{"compound": "BaMnO3", "space_group": "Pm-3m", "system": "point defect V_Mn (q = 0), 40-atom supercell", "method": "GGA-PBEsol", "remark": "doubtful: the moment doesn't fit the electron count, so bands are partly filled on this k-mesh", "total spin moment per cell [μB]": 1.661, "largest atomic spin magnetic moment [μB]": 2.247}
{"compound": "Hf2S3Se", "space_group": "P3m1", "system": "neutral S vacancy (site 2 of 3), 24-atom cell", "method": "GGA-PBEsol", "remark": "doubtful: the moment doesn't fit the electron count, so bands are partly filled on this k-mesh", "total spin moment per cell [μB]": 1.137, "largest atomic spin magnetic moment [μB]": 0.089}